DFT results

Crystal & Space group & Theory & Remark & Result \\
\hline
LaBO$_{3}$ & Pnma, orthorhombic & DFT (r2SCAN) & - & vibrational free energy (50 K) 90 meV/atom; vibrational free energy (100 K) 88 meV/atom; vibrational free energy (200 K) 79 meV/atom; vibrational free energy (298 K) 64 meV/atom; vibrational free energy (600 K) -17 meV/atom; vibrational free energy (1000 K) -175 meV/atom \\
delafossite LuAgO$_{2}$ & - & DFT (r2SCAN) & without LO-TO splitting & highest zone-center phonon 622 cm-1 \\